First-principles data

formula & symmetry & system & theory & remark & result \\
\hline
ThSiSe & #139 & neutral Se vacancy defect ($\mathrm{v_{Se}}$), vs. pure elements, 30 atoms/cell & HSE & doubtful: it includes the strain energy of another functional's geometry & defect formation energy 4.2 eV \\
Pb$_{6}$S$_{5}$Te & #10 & - & MACE-MPA-0 (machine-learned potential) & - & volume 29 Å³/atom \\
Co8Au & I4/mmm & - & GGA-PBEsol & - & K$_{0}$ 227 GPa \\
Mg$_{4}$NbPd$_{5}$(101) surface & #123 & 8.7-Å-thick slab & r²SCAN & - & WF 3.8 eV \\
TiVRuSn & #216 & - & PBEsol+DMFT & - & maximum long-time d-shell magnetic moment in the paramagnetic phase 2.584 μB; largest instantaneous d-shell magnetic moment 2.942 μB \\
AlB2-type NbB$_{2}$ & #191 & Pd dopant on a Nb site ($\mathrm{Pd_{Nb}}$), 1-in-8 replacement & OFR2 & doubtful: it includes the strain energy of another functional's geometry & substitution energy 3.2 eV \\
hexagonal VB$_{2}$ & - & - & PBEsol+DMFT & - & maximum long-time d-shell magnetic moment in the paramagnetic phase 0.129 μB; largest instantaneous d-shell magnetic moment 1.762 μB; quasiparticle mass renormalisation 1.187 \\
ScHf$_{2}$N$_{3}$ & #164 & vanadium dopant on a Hf site, 1-in-8 replacement & r²SCAN & - & electron spin polarization in an energy window around E$_{F}$ -1.32 % \\
SmMn$_{6}$Ge$_{6}$ & #191 & Al dopant on a Ge site ($\mathrm{Al_{Ge}}$) (site 2 of 3), 1-in-18 replacement & PBEsol+DMFT & - & maximum long-time d-shell magnetic moment in the paramagnetic phase 1.781 μB; largest instantaneous d-shell magnetic moment 2.545 μB \\
CaMgPt$_{2}$Al & #119 & - & rev-vdW-DF2 & - & near-Fermi-level density of states (DOS, window half-width ≈ 0.2 eV) 0.403 states/eV per atom \\
SnGe4Te5 & Cm & - & rev-vdW-DF2 & - & hole effective mass (harmonic mean over directions) 0.059 m₀ \\
Au$_{2}$Si$_{2}$Tb & I4/mmm & point defect V$_\text{Si}^{0}$, cell size N$_{atoms}$ = 25 & GGA-PBEsol & - & near-Fermi-level density of states (DOS, window half-width ≈ 0.4 eV) 1.476 states/eV per atom; electron spin polarization in an energy window around E$_{F}$ -79.28 %; M$_{tot}$ per cell 29.06 μB; highest spin moment of any atom 5.821 μB \\
Y$_{2}$MnIr$_{4}$Si$_{3}$ & #115 & neutral Ir vacancy defect ($\mathrm{v_{Ir}}$) (site 1 of 3), 30-atom simulation cell & r²SCAN & not the ground state & near-Fermi-level density of states (DOS, window half-width ≈ 0.4 eV) 0.529 states/eV per atom; electron spin polarization in an energy window around E$_{F}$ -2.52 %; M$_{tot}$ per cell 10.78 μB; highest spin moment of any atom 3.731 μB \\
LaAuGe & #187 & As dopant on a Ge site ($\mathrm{As_{Ge}}$), 1-in-12 replacement & PET-OMat-S (machine-learned potential) & - & substitution energy -0.6 eV \\
Ag2HgSnSe2Te2 & C2 & Cd substituting for Ag, 1 in 8 & BEEF-vdW & doubtful: it includes the strain energy of another functional's geometry & substitution energy -0.6 eV \\
ScNi$_{2}$Zn & #123 & neutral Ni vacancy defect ($\mathrm{v_{Ni}}$), vs. pure elements, 32 atoms/cell & HSE & doubtful: it includes the strain energy of another functional's geometry & defect formation energy 1.2 eV \\
Ta$_{3}$Nb & #123 & neutral Ta vacancy defect ($\mathrm{v_{Ta}}$) (next to 4 Nb and 4 Ta), 32-atom simulation cell & r²SCAN & - & average outward breathing displacement of the defect's nearest neighbours -0.169 angstrom; displacement d$_{max}$ of the most displaced host atom 0.188 angstrom \\
CdZn$_{5}$O$_{6}$ & #157 & neutral Cd-on-Zn antisite ($\mathrm{Cd_{Zn}}$) (site 1 of 2), 36-atom simulation cell & r²SCAN & - & average outward breathing displacement of the defect's nearest neighbours 0.188 angstrom; displacement d$_{max}$ of the most displaced host atom 0.224 angstrom \\
CaPb$_{2}$O$_{5}$ & #2 & - & MACE-MPA-0+D3(BJ) (machine-learned potential) & - & volume 15 Å³/atom \\
SnGeSe$_{2}$ & - & 2D form & GGA-PBEsol & - & unit cell dimension a 4.161 angstrom; cell parameter along the b axis 8.194 angstrom; vertical height h between the lowest and highest atoms 2.761 angstrom \\
PbCd$_{5}$S$_{2}$Se$_{4}$ & #8 & neutral S vacancy defect ($\mathrm{v_{S}}$) (3-fold site), 36-atom simulation cell & HSE & - & average outward breathing displacement of the defect's nearest neighbours -0.443 angstrom; displacement d$_{max}$ of the most displaced host atom 0.866 angstrom \\
Ag$_{4}$ZnIn$_{2}$(100) surface & #12 & 11.9-Å-thick slab & r²SCAN & - & surface formation energy 0.8 J m-2 \\
CaZr2Pd9 & P4/mmm & Mo substituting for Zr, 1 in 4 & r²SCAN & - & unit cell dimension a 4.001 angstrom; lattice parameter c 12.09 angstrom; average nearest-neighbor distance at the 12-coordinate dopant site 2.774 angstrom; relative change in volume per atom -1.326 % \\
MgAg$_{2}$SiTe$_{3}$S & #8 & - & r2SCAN+D4 & doubtful: it includes the strain energy of another functional's geometry & heat of formation -0.4 eV/atom \\
KHBr2 & P63/mmc & - & optPBE-vdW & doubtful: it includes the strain energy of another functional's geometry & heat of formation -1.2 eV/atom \\
Cd$_{5}$HgS$_{2}$Se$_{4}$ & #1 & - & BLYP & doubtful: it includes the strain energy of another functional's geometry & heat of formation -0.6 eV/atom \\
Sc$_{3}$RhNi$_{2}$SiGe$_{2}$ & #38 & - & PET-OMat-S (machine-learned potential) & - & transverse sound velocity v$_{t}$ of the polycrystalline aggregate 3.271 km/s; Debye temperature from elastic constants 433.6 K \\
MoVPt$_{2}$Se$_{8}$ & #3 & 2D form, 2-layer-thick film & r2SCAN+rVV10 & - & average distance from each atom to its closest neighbor 2.462 angstrom; vertical height h between the lowest and highest atoms 9.562 angstrom; average layer spacing d$_{avg}$ 6.052 angstrom \\
V$_{3}$SnO$_{8}$ & #1 & Sb dopant on a vanadium site ($\mathrm{Sb_{V}}$) (site 3 of 3), 1-in-9 replacement & r²SCAN & - & M$_{tot}$ per cell 9 μB; highest spin moment of any atom 1.294 μB \\
TaNb$_{2}$Si$_{6}$(001) surface & #21 & 13.1-Å-thick slab & GGA-PBEsol & - & surface formation energy 2.5 J m-2 \\
MnCo$_{2}$Ga$_{4}$ & #123 & neutral B interstitial defect ($\mathrm{B_{i}}$), 28-atom simulation cell & GGA-PBEsol & doubtful: it relaxed to a cell whose proportions differ from the given one's by over 8% & near-Fermi-level density of states (DOS, window half-width ≈ 0.4 eV) 0.595 states/eV per atom; electron spin polarization in an energy window around E$_{F}$ -8.59 %; M$_{tot}$ per cell 2.334 μB; highest spin moment of any atom 1.727 μB \\
Zr$_{2}$C(11$\bar{2}$0) surface & #166 & 8.3-Å-thick slab & r2SCAN+rVV10 & - & surface formation energy 2.8 J m-2 \\